First-principles data

NiPt2Si3Ti3 (Cm) by PBEsol → formation energy from the elements -0.91 eV atom⁻¹
Al4AsGa3P6 (R3m), +2.4% isotropic strain within the (0001) plane by HSE06 → cell volume per atom 21.4 Å³/atom